First-principles data

When rhombohedral RhPt8Ga6 (No. 148) is calculated with r2SCAN, the V/N is 15.7 Å³/atom.